DFT results

GeTe4Zn2 in I-42m, #121 | MACE-MPA-0+D3(BJ) (machine-learned potential) | volume: 29.7 Å³ per atom
Co2Sn2Sr in I4/mmm, #139 | BEEF-vdW | density of states within about 0.2 eV of the Fermi level: 0.846 states/eV per atom
Cd5Pt in P-6m2, #187 | rVV10 | volume: 21.3 Å³ per atom
Ni3S in Cmcm, #63, ε_biax = +4.5% in the (001) plane | r2SCAN | longest distance from Ni to its first shell of neighbours: 2.256 Å | strain normal to the (001) plane: -8.462 %
InMgScZn in Pmmm, #47 | PET-OMat-S (machine-learned potential) | volume: 20.4 Å³ per atom
BeSe2Zn in I-42d, #122 | r2SCAN+D4 | volume: 19.5 Å³ per atom
In3Ir2Ta3 in P-62m, #189 | LDA | volume: 17.7 Å³ per atom
magnesium dicarbide in P42/mnm, #136 | r2SCAN+rVV10 | volume: 12.6 Å³ per atom
Al2AsIn2Sb3 in R3m, #160 | MS0 (remark: doubtful: the gap is so narrow that the bands may be crossed or inverted) | theoretical smallest direct gap: 0.056 eV
BaKSb in P63/mmc, #194 | PET-OMat-S (machine-learned potential) | elastic constant C44: 13.40 GPa | Poisson's ratio (Hill average): 0.281 | longitudinal speed of sound in a polycrystal: 2.868 km/s | transverse speed of sound in a polycrystal: 1.583 km/s | elastic Debye temperature: 153.0 K
Ag2AsO6P in P-1, #2 | PBEsol | shear modulus (Hill average): 31.66 GPa | Young's modulus (Hill average): 84.55 GPa | Poisson's ratio (Hill average): 0.335 | longitudinal speed of sound in a polycrystal: 4.704 km/s | transverse speed of sound in a polycrystal: 2.342 km/s
Ba3La in P-6m2 | SevenNet-0 (machine-learned potential) | bulk modulus: 10 GPa
Pt2ReTi3 in P4/mmm, #123 | PET-OMat-S (machine-learned potential) (remark: without LO-TO splitting) | top optical phonon: 307 cm⁻¹
Cd3Pt4In in I4/mmm | r2SCAN | volume: 17.1 Å³ per atom
magnesium carbodiimide in R-3m, #166 | PET-MAD-S 1.6 (machine-learned potential) | volume: 10.9 Å³ per atom
AlAsGa2Te3 in Cm, #8 | LDA | energy of formation: -0.34 eV per atom